Q: What does BEEF-vdW give for La4SOSe4 (Amm2, orthorhombic) (remark: doubtful: it includes the strain energy of another functional's geometry)?
A: The formation enthalpy is -2.31 eV atom⁻¹.